First-principles data

When wurtzite ZnO alloyed with Na and Ga at 16.7% and 16.7% of the cation sites, respectively (zero stress, one Zn₃₂Na₈Ga₈O₄₈ SQS supercell, coherent switching path through the planar layered-hexagonal structure) is calculated with HSE06 on r2SCAN+rVV10 geometries, the computed energy gap (at the transition state) is 2.24 eV.
We ran HSE06 on r2SCAN+rVV10 geometries on wurtzite AlN alloyed with Be and Hf at 8.33% and 8.33% of the cation sites, respectively (fully relaxed Al₄₀Be₄Hf₄N₄₈ supercell, one special quasi-random structure) (remark: this method missed its lab check) and found that its computed energy gap (counting any defect levels) is 4.02 eV.
We ran DFT (LDA) on w-Zn₀.₆₇Mg₀.₃₃O:Sr with Sr at 16.7% of cation sites (fully relaxed Zn₂₄Mg₁₆Sr₈O₄₈ supercell, one special quasi-random structure) (remark: the same calculation in HSE06 missed its lab check) and found that its computed energy gap (counting any defect levels) is 1.85 eV.
When antiparallel (AP) GaSe-type AlS bilayer, stacked AbbA BaaB from bottom to top (stacking sequence read from the bottom up, capital letters denote anions) is calculated with HSE06 on r2SCAN+rVV10 geometries (remark: not checked against measurements), the computed energy gap is 2.53 eV.
We ran HSE06 on r2SCAN+rVV10 geometries on Pca21 HfO₂ with S replacing 6.25% of the anions (uniform P → −P switching, polar ↔ spacer layer conversion, unstressed Hf₃₂O₆₀S₄ cell) and found that its computed energy gap (at the transition state) is 4.06 eV.
When (In, W) co-doped rutile TiO₂ with 2 In and 1 W on Ti sites in 16 formula units (most favorable arrangement found, P1 symmetry, no external stress) is calculated with DD-PBE0 on r2SCAN+rVV10 geometries (remark: not checked against measurements; the rutile cell can't hold a distortion that may lower it), the computed energy gap is 3.15 eV.
When zinc blende Al0.67Sc0.33N with Zn on 2.08% of the cation sites and Ti on 2.08% of the cation sites (stress-free, one quasi-random Al30Sc16TiZnN48 cell) is calculated with HSE06 on r2SCAN+rVV10 geometries (remark: this method missed its lab check), the computed energy gap (counting any defect levels) is 3.50 eV.
We ran DFT-r2SCAN on NaCl-type Al₀.₆₇Sc₀.₃₃N with 4.17% Ca and 4.17% Ti substitution on the cation sublattice (fully relaxed Al₂₈Sc₁₆Ti₂Ca₂N₄₈ supercell, one special quasi-random structure) (remark: the same calculation in HSE06 missed its lab check) and found that its computed energy gap (counting any defect levels) is 1.24 eV.
When polar orthorhombic (Pca2_1) Hf₀.₅Zr₀.₅O₂, La on 6.25% of cation sites, Ce on 3.12% of cation sites, compensating O vacancies on 1.56% of O sites (stress-free, one Zr₁₅Hf₁₄La₂CeO₆₃ SQS, homogeneous ferroelectric reversal, oxygen shifting across the cation planes via the Pbcm phase) is calculated with HSE06 on r2SCAN+rVV10 geometries, the computed energy gap (at the transition state) is 3.67 eV.
We ran DFT (LDA) on tetragonal (P42/nmc) Hf0.5Zr0.5O2 with Ca on 3.12% of the cation sites and Ta on 6.25% of the cation sites (stress-free, one quasi-random Zr15Hf14Ta2CaO64 cell) (remark: not checked against measurements; the tetragonal cell is distorted, and is tetragonal only on average) and found that its computed energy gap (counting any defect levels) is 3.66 eV.
We ran r2SCAN+rVV10 on Si,Ti co-doped antipolar orthorhombic Pbca ZrO₂ with 6.25% Si and 6.25% Ti on the cation sites (fully relaxed Zr₂₈Si₂Ti₂O₆₄ supercell, one special quasi-random structure) (remark: not checked against measurements) and found that its computed energy gap (counting any defect levels) is 3.27 eV.
When monolayer Al₂O₃ in the α-In₂Se₃ structure (relaxed from a polar seed structure with metal-anion tetrahedra below and octahedra above) is calculated with r2SCAN+rVV10 (remark: not checked against measurements; another form is lower than the polar one; the conduction edge is a shallow state that may depend on the vacuum's width), the computed energy gap is 3.15 eV.